Simulation summary

| crystal | space group | system | theory | remark | result | lab value |
|---|---|---|---|---|---|---|
| Ca2MgRh4As3 | P-4m2 | - | DFT-r2SCAN | - | lattice constant a 4.092 Å; lattice constant c 10.65 Å | - |
| Ti2SiGe3 | C222 | neutral Ge vacancy (V_Ge) (10-fold site), 36-atom host supercell, chemical potentials taken from the elemental phases | DFT (LDA) | doubtful: it includes the strain energy of another functional's geometry | formation energy 2.00 eV | - |
| YZrAs | - | (100) film, about 8 Å thick (on the ordered crystal's own axes) | DFT-HSE06 | - | calculated band gap 0.00 eV | - |
| KHg4Bi2As | P4/mmm | - | MGGAC | - | density of states within about 0.4 eV of the Fermi level 0.363 states/eV per atom | - |
| TaPt2Pd | Pmmn | (0 0 1)-oriented surface, t_film = 14.5 Å | OFR2 | doubtful: it includes the strain energy of another functional's geometry | surface energy 1.97 J/m2 | - |
| K2CdSnS4 | C2 | neutral K interstitial (K_i), supercell of 32 atoms | DFT (LDA) | doubtful: the moment doesn't fit the electron count, so bands are partly filled on this k-mesh | calculated widest gap near the Fermi level 1.386 eV; calculated gap between filled and empty levels 0.000 eV | undoped K2CdSnS4 (monoclinic): band gap = 2.2 eV |
| Co3Al | P-6m2 | - | OFR2 | - | density of states within about 0.2 eV of the Fermi level 0.732 states/eV per atom; mean Fermi velocity 3.014 10⁵ m/s; spin polarisation near the Fermi level -43.42 %; largest spin moment on one atom 1.714 μB | - |
| NiCuAl2 | Cm | neutral Ni-on-Al antisite (next to 9 Al and 3 Ni), 36-atom cell | DFT (LDA) | - | density of states within about 0.4 eV of the Fermi level 0.558 states/eV per atom | - |
| SrCaGe | P4/nmm | (1 0 0)-oriented surface, t_film = 22.0 Å | MACE-MPA-0 (machine-learned potential) | - | surface energy 0.54 J/m2 | - |
| Ba3Pd2Ga2 | Immm | (0 1 0)-oriented surface, t_film = 9.8 Å | DFT-r2SCAN | - | calculated band gap 0.00 eV | - |
| clinopyroxene NaFeGe2O6 | - | (1 1 0)-oriented surface, t_film = 13.1 Å | HISS | not the ground state | largest spin moment on one atom 4.207 μB | - |
| Mo4STe7 | P1 | neutral Mo vacancy (site 4 of 4), 24-atom cell, from the pure elements | rVV10 | - | formation energy 2.56 eV | - |
| VCo4Ga3 | I4/mmm | - | MACE-MPA-0 (machine-learned potential) | - | shear modulus (Hill average) 59.73 GPa; Young's modulus (Hill average) 161.9 GPa; elastic constant C11 301.3 GPa; elastic constant C12 86.32 GPa; elastic constant C13 176.4 GPa; elastic constant C33 197.4 GPa | - |
| Sc4Rh2AuCu | R-3m | Ni substituting for Cu (Ni_Cu), on 1 of 4 sublattice sites | DFT-PBEsol | - | density of states within about 0.4 eV of the Fermi level 0.631 states/eV per atom | - |
| ZrNbN | P4/nmm | (110) surface, 9.3 Å film | r2SCAN+rVV10 | - | surface energy 2.13 J/m2 | - |
| YbVO4 | I41/amd | (100) surface, 3.5 Å film | DFT-r2SCAN | - | net magnetic moment 0.17 μB/atom | - |
| GdSI | Pmmn | sheet, 2 layers | HSE06+D3(BJ) | - | calculated band gap 3.36 eV | - |
| PtPdSe3S | Cm | - | r2SCAN+D3(BJ) | - | mean distance from S to its 3 nearest neighbours 2.408 Å; mean distance from Se to its 3 nearest neighbours 2.498 Å | - |
| Rb2NaMnH6 | P-3m1 | - | revTPSS | - | calculated band gap 0.41 eV | - |
| Fe3Ga2 | R-3m | (10-11) surface, 16.7 Å film | DFT-PBEsol | - | surface energy 1.93 J/m2 | - |
| Ca2Pb2TeS3 | I4/mmm | - | MS0 | - | mean electron effective mass 0.18 m_e | - |
| InGa3P3Sb | P3m1 | (11-20) surface, 8.1 Å film | DFT-r2SCAN | - | mean distance to the nearest neighbour 2.389 Å; distance between the film's outermost nuclei 7.130 Å; shortest distance between two atoms 2.286 Å | - |
| Ta3Nb2Au | P4/mmm | - | DFT-PBEsol | - | volume 17.5 Å³/atom | - |
| Cd4Zn2S5Te | P3m1 | neutral S vacancy (V_S) (site 2 of 5), 36-atom host supercell, chemical potentials taken from the elemental phases | DFT-HSE06 | doubtful: it includes the strain energy of another functional's geometry | formation energy 2.94 eV | - |